Calculated properties

SrGaSi (strontium gallium silicide) (I41md), Ba on the Sr site, 1 in 10 by rev-vdW-DF2 -> mean density of states in a window of roughly ±0.4 eV centred on EF 0.444 states/eV per atom
Ag-Cu-Al compound AgCuAl4 (P3m1), (11-20) face, 8.5 Å film by DFT-PBEsol -> computed Eg 0.0 eV